| Crystal | Space group | System | Functional | Remark | Result |
|---|---|---|---|---|---|
| Sc2Ge3Te6 | Cm, No. 8 | Se_{Te} (site 3 of 6), 1 in 18 | rVV10 | doubtful: it relaxed to a cell whose proportions differ from the given one's by over 8% | density of states within about 0.4 eV of the Fermi energy 0.262 states/eV per atom |
| CaPtAl | P4/nmm, No. 129 | (100) slab, 10.5 Å film | HSE06 | - | density of states within about 0.2 eV of the Fermi energy 0.315 states/eV per atom |